First-principles data

Formula, Symmetry, Case, Theory, Remark, Result
Ti(CH3)2Cp2 adsorbed on Si-terminated C54-TiSi2(111) precovered with 8.8 Cl per nm², -, slab cell with a surface area of 1.82 nm², optB88-vdW//rev-vdW-DF2, the same calculation in rev-vdW-DF2 missed its lab check on clean surfaces; the surface itself rearranges; the layer rearranges into a lower form than its reference; may include a further rebuilding of the surface, adsorption energy (negative if bound) -0.98 eV
"indium zinc oxide (amorphous, 5 In per 1 Zn)", -, "O atom (bonded to 2 In and 1 Zn; 3.15 Å from the defect) at an O vacancy holding one H (charge +1; as H on metal; the missing O was bonded to 4 In; nearest metals In at 2.0 Å, In at 2.4 Å, In at 2.4 Å, In at 2.9 Å and In at 3.4 Å)", DFT-r2SCAN, "not checked against measurements; a learned potential made the glass; without the cell's charged background, about 0.2 eV higher per unit of positive charge; with the core hole its sign may differ", initial-state O 1s binding-energy shift (relative to its element's mean in the defect-free film) 0.13 eV; initial-state O 1s binding-energy shift (relative to the same atom without the defect) -0.05 eV
adsorbate-free Si(100) with buckled Si-Si dimers in a p(2×2) arrangement, -, "C atom (bonded to 3 H and Pt; C-Pt 2.05 Å) of intact adsorbed Pt(MeCp)Me3, 0.85 nm⁻² coverage", r2SCAN ΔSCF on r2SCAN+rVV10 geometries, "not checked against measurements; partly dissociated, with a bond stretched by over 18%; at best metastable, as a reacted form is lower", core-level C 1s binding-energy shift (relative to C bonded to 3 H and Pt in gaseous Pt(MeCp)Me3) -0.56 eV; initial-state part of the C 1s shift (relative to C bonded to 3 H and Pt in gaseous Pt(MeCp)Me3) 1.09 eV; final-state (screening) part of the C 1s shift (relative to C bonded to 3 H and Pt in gaseous Pt(MeCp)Me3) -1.65 eV
Nb cluster with 6 atoms on Mo(110), -, "lowest-energy structure found, unreacted with the surface", DFT-PBEsol, the same calculation in r2SCAN+rVV10 missed its lab check, binding energy per atom against isolated adatoms (positive if bound) 0.66 eV; energy to detach one atom as an isolated adatom 1.06 eV; energy per atom relative to the bulk metal 0.20 eV; energy to split into adsorbed clusters of 4 and 2 atoms 0.94 eV; energy to split into adsorbed clusters of 3 and 3 atoms 1.22 eV
amorphous SiO2 with 4.1 OH per nm², -, "band of the scissor of CH2 bonded to C and Si (one mode per cell) at the reacting site after the step O-H* + O-Si(nPr)Cl2* → (O)2Si(nPr)Cl* + HCl (earlier: Si(nPr)Cl3 binds at O-H and loses Cl as HCl), 1.5 nm² cell", DFT-PBEsol, "not checked against measurements; one small patch, and a learned potential made the glass; the product may have lower forms; rough, from few k-points", "infrared intensity (per cell, summed over both in-plane directions) 0.5 km/mol"
isolated Hf adatom on Ni(100), -, -, RPBE, -, energy change on exchange with a surface atom -0.635 eV
a bilayer of GaSe-type Ga2SSe (Se-Ga-Ga-S from the bottom) on GaS in AbbA BccB stacking, -, "sites lettered from the bottom, anions in capitals, strained to a common lattice", r2SCAN+rVV10, not checked against measurements, valence band maximum relative to the vacuum above (at 0.17 of the way from Γ to K) -6.230 eV; share of the valence band maximum on layer 1 from the bottom 37 %; share of the valence band maximum on layer 2 from the bottom 63 %; conduction band minimum relative to the vacuum above (at M) -4.009 eV; share of the conduction band minimum on layer 1 from the bottom 92 %; share of the conduction band minimum on layer 2 from the bottom 8 %
"indium zinc oxide (amorphous, 1 In per 3 Zn)", -, "In atom (bonded to 5 O; 2.85 Å from the defect) at interstitial H (charge +1; as a hydroxyl; nearest metals Zn at 2.4 Å, Zn at 2.5 Å, In at 2.6 Å, In at 2.9 Å and Zn at 2.9 Å)", LAK on r2SCAN geometries, "such values missed their lab check, which had only other elements; a learned potential made the glass; includes a lasting rearrangement of the glass", quadrupole coupling C_Q of ¹¹⁵In 244 MHz
reaction of Sc(CH3O)2Cl with CH3OH to form Sc(CH3O)3 and HCl in the gas phase, -, -, PW6B95-D3(BJ)//ωB97X-D3(BJ), the same calculation in ωB97M-V missed its lab check on transition metals' reaction enthalpies, reaction enthalpy at 298 K 44.9 kJ/mol
N on Si's site with added H near the interface of pseudomorphic Si0.75Ge0.25 on Si(001), -, 7.9 Å into the Si0.75Ge0.25 from interface 1, DFT-r2SCAN, one site in one model; the passivant doesn't stay bonded at the defect; not checked against measurements, binding energy (positive if bound) relative to a free H atom (charge 0 before and after) 2.67 eV; binding energy (positive if bound) relative to a free H atom (Fermi level at the VBM of Si0.75Ge0.25) 2.67 eV; binding energy (positive if bound) relative to a free H atom (Fermi level at mid-gap of Si0.75Ge0.25) 2.67 eV; binding energy (positive if bound) relative to a free H atom (Fermi level at the CBM of Si0.75Ge0.25) 2.45 eV
reaction NiCp(NO)* + H* → Ni(NO)* + CpH* on Al/Ni-terminated NiAl(110) precovered with 10.7 H per nm², -, slab cell with a surface area of 0.94 nm², harmonic transition-state theory on r2SCAN+rVV10//rev-vdW-DF2, "the same calculation in rev-vdW-DF2 missed its lab check on clean surfaces' barriers; the layer rearranges into a higher form than its reference, and a lower one may exist; the path's real top is probably higher; the barrier may be too low, as DFT didn't follow the whole path; a lower path may have been missed; only an estimate, as no saddle converged; may be too fast, as any rise to the separated fragments isn't counted", "log10 of the forward rate constant in s⁻¹ (200 °C, per site at unit coverages) -11.5; log10 of the forward rate constant in s⁻¹ (300 °C, per site at unit coverages) -6.8; log10 of the forward rate constant in s⁻¹ (400 °C, per site at unit coverages) -3.5"
"Ca-doped Sr4Ti3O10 (Ruddlesden-Popper phase, 1 Sr replaced per 2 formula units)", -, unstressed P1 phase, DD-PBE0 on r2SCAN+rVV10 geometries, not checked against measurements, calculated band gap 3.49 eV
"fourth transition structure for aqueous hydrolysis of Si-O in Si(OSiH3)F2-OSiH3, as a cluster model of SiO2", -, "4 further explicit waters, in pure water, associative path; at this point: Si-O breaks", B3LYP-D4/C-PCM, -, Si-O distance (bond to the leaving group) 2.285 Å; magnitude of the imaginary frequency 149 cm-1
platinum dialuminide, "Fm-3m, #225", "Hf solute, rich limits from the elemental reference phases or the onset of spontaneous vacancy formation, neglecting secondary compound phases", DFT-r2SCAN, this method missed its lab check, "equilibrium activation energy of diffusion by Al vacancies, from its most stable site (Pt-rich) 1.89 eV; equilibrium activation energy of diffusion by Al vacancies, from its most stable site (Al-rich) 3.34 eV"
cross-layer S_SeV_Se complex in suspended monolayer 2H-WSe2, -, -, r2SCAN+rVV10, not checked against measurements, formation energy when neutral (from α-S and solid Se) 2.36 eV
clean β-Ga2O3(010) slab, -, "ordered monolayer of the alcohol C18H38O (R-OH → RO* + H*, R = octadecyl, H* on a surface anion), 4.37 × 10¹⁴ molecules/cm², 3 per cell", rev-vdW-DF2, "not checked against measurements; the uncoated surface has a lower, rebuilt form", "reaction energy per molecule (from the uncoated surface and the gas, negative if favourable) -3.18 eV; reaction energy per area (from the uncoated surface and the gas, negative if favourable) -13.9 eV/nm²"
TS of the protolysis Ti(CH3)Cl3(g) + (CH3)2NNH2(g) → Ti(CH3N(CH3)NH)(CH3)Cl2(g) + HCl(g), -, on the singlet potential energy surface, ωB97X-D3(BJ), -, Ti-Cl distance (breaking bond) 3.60 Å; Ti-Cl Mayer bond order (breaking bond) 0.12; H-N distance (breaking bond) 1.11 Å; H-N Mayer bond order (breaking bond) 0.67; Ti-N distance (forming bond) 2.07 Å; Ti-N Mayer bond order (forming bond) 1.08
"IM2 (aqueous Si–O cleavage by HF2⁻, SiF3-OSi(OH)3 cluster model of SiO2)", -, "2 further explicit waters, etchant at 1 mol/L, associative path; at this point: adduct", B3LYP-D4/C-PCM, -, Si-O distance (bond to the leaving group) 1.746 Å
the product complex of the gas-phase ligand exchange WH2Cl3 + AlH3 → WH3Cl2 + AlH2Cl, -, doublet, PBE0-D3(BJ)//ωB97X-D3(BJ) (ωB97X-V for some structures), not checked against measurements; a structure keeps a stray imaginary mode; strong spin-orbit coupling is left out, enthalpy at 298 K relative to the separated reactants -195.6 kJ/mol
N vacancy near the interface of SiO2 on Si3N4 (model 2), -, "0.4 Å deep in the a-SiO2 layer measured from interface 2, bonded to 3 Si", DFT-HSE06, one site in one model; the defect moves or rebonds away from this site, "net spin moment (charge state +1) 0.00 μB; shortest distance across the vacancy, Si-Si (charge state +1) 2.87 Å"
amorphous HfO2 film on a monolayer of WSe2, -, O atom (bonded to 4 Hf at 2.05 to 2.76 Å; 4.0 Å from the defect's centre; 3.9 Å into the amorphous HfO2 from the other interface) at interstitial H (charge -1; 6.6 Å into the amorphous HfO2 from the interface) in a stack, HSE06 ΔSCF on HSE06+D3(BJ) geometries, atoms' shifts narrowly missed their lab check; one small model of the interface; includes a wider rearrangement of the stack, core-level O 1s binding-energy shift (relative to the same atom without the defect) -0.08 eV
a Si dangling bond (backed by three N) with As in place of the Si near the interface of Si3N4 on the polar faces of Al0.25Ga0.75N, -, "1.0 Å into the amorphous Si3N4 from interface 2, the N face, (000-1), of Al0.25Ga0.75N against Si3N4", DFT-HSE06, one site in one model; shallow levels aren't counted; includes a wider rearrangement of the stack, stable charge with the Fermi level at the VBM of Al0.25Ga0.75N 1 e; stable charge with the Fermi level at the CBM of Al0.25Ga0.75N -2 e
clean Cu2O(111), -, "ordered monolayer of the carboxylic acid C7HF5O2 (R-COOH → RCOO* + H*, R = pentafluorophenyl, H* on a surface anion), 3.23 × 10¹⁴ molecules/cm², 2 per cell", rev-vdW-DF2, not checked against measurements; a non-stoichiometric surface may be more stable; includes a rearrangement of the surface, "reaction energy per molecule (from the uncoated surface and the gas, negative if favourable) -2.01 eV; reaction energy per area (from the uncoated surface and the gas, negative if favourable) -6.5 eV/nm²"
"H/Ru(0001) (1 ML, fcc hollow)", -, "F atom (in C4HF6; bonded to C; F-C 1.34 Å; one of 4 alike) of reacted hexafluorobutadiene (turned into C4HF6 (with H from the slab, on Ru)), 0.99 nm⁻² coverage", RPBE ΔSCF on r2SCAN+rVV10 geometries, not checked against measurements; other products may be lower, "core-level F 1s binding-energy shift (relative to F bonded to C in gaseous C4F6, a weighted mean over 6 such atoms, after adding the adsorbate-free surface's work function) -2.24 eV"
nickel monosilicide, "Pnma, #62", "self-supporting film (orientation (010), thickness 3 nm), 18 layers of atoms, upper face decorated with ordered hydrogen adatoms at an areal density of 3.5 nm⁻²", DFT-r2SCAN, not checked against measurements, "adsorption energy per H atom (against ½ H2, negative if bound, without zero-point energy) -0.52 eV"
an O vacancy near the interface of SiO2 on the polar faces of Al0.25Ga0.75N, -, "3.0 Å into the amorphous SiO2 from interface 1, the metal face, (0001), of Al0.25Ga0.75N against SiO2, total charge 0, reaction: Si-Si + H2 → Si-H + H-Si", RPBE, one path at one site in one model; not checked against measurements, energy of the initial state relative to the neutral site alone and H2 in the gas 0.86 eV; energy of the transition state relative to the neutral site alone and H2 in the gas 1.54 eV; energy of the final state relative to the neutral site alone and H2 in the gas -0.02 eV
perovskite BaZrO3 with 1 Zr replaced by Sc and 1 O by F in a supercell of 8 formula units, -, "lowest-energy configuration found, zero stress, space group Pm, pseudocubic axes a ≤ b ≤ c, single-domain response at 0 K and constant strain", r2SCAN+rVV10 with PBEsol's Born charges and ε∞, "this method missed its lab check; the cell is polar, so this may be a frozen ferroelectric's response; its symmetry isn't settled", mean static permittivity 43.4; static permittivity along a 42.6; static permittivity along b 42.5; static permittivity along c 45.2
a-InGaZnO4 surface at a coverage of 6.9 OH/nm², -, "band of the Ga-O stretch of OH bonded to Ga (one mode per cell) at the reacting site before the step O-H* + Si2Cl6 → O-Si(SiCl3)Cl2* + HCl (SiCl3 = trichlorosilyl), 1.2 nm² per periodic cell", r2SCAN+rVV10, "not checked against measurements; one small patch, and a learned potential made the glass", "infrared intensity (per cell, field normal to the surface) 19 km/mol"
titanium mononitride, "Fm-3m, #225", "brittle cleavage along a (100) sheet of Al solutes occupying Ti lattice sites, areal density of Al 2.79 per nm² (1 every 4 planar primitive cells), neutral cell, cut across a 2.12 Å interlayer gap, mixed Ti/N termination on each face", DFT-r2SCAN, not checked against measurements, "change in the relaxed work of separation per Al atom (its segregation energy from the crystal to the new surface, negative if it embrittles) 0.19 eV; relative change in the relaxed work of separation (from the pure crystal's) 2.8 %; relaxed work of separation (both faces together) 3.04 J/m²"
first intermediate in the aqueous cleavage of the Si-N bond of SiF3-N(CH3)SiH3 (a cluster model of SiCN) by HF with H3O⁺, -, "3 further explicit waters, etchant at 1 mol/L, its parts already together, associative path; at this point: adduct", ωB97M-V/SMD//B3LYP-D4, -, Si-N Wiberg bond order (bond to the leaving group) 0.69; intrinsic atomic orbital charge on the central Si 2.00 e; intrinsic atomic orbital charge on the leaving N -1.00 e
cubic SrTiO3 (Pm-3m) doped with Sb on 6.25% of the Ti sites (1.0×10²¹ cm⁻³), -, "periodic dopants in the neutral charge state, lattice vectors of the r2SCAN-relaxed undoped host, spin-orbit effects omitted", LAK on r2SCAN geometries, not checked against measurements; forms that distort the whole host were lower, "band velocity relative to the undoped band's (corrected for the array's band folding, at the Fermi surface) 0.95; spectral weight kept by the unfolded band (at the Fermi surface) 88 %; share of the band on Sb (at the Fermi surface) 0.2 %; share of the band on the replaced atom before doping (at the Fermi surface) 6.1 %"
gas-phase complex formed between HfCl4 and CH3CH(CH3)OH before protolysis releases HCl and leaves Hf(CH3CH(CH3)O)Cl3, -, calculated as a singlet, ωB97M-V//ωB97X-D3(BJ), not checked against measurements, enthalpy at 298 K relative to the separated reactants -93.3 kJ/mol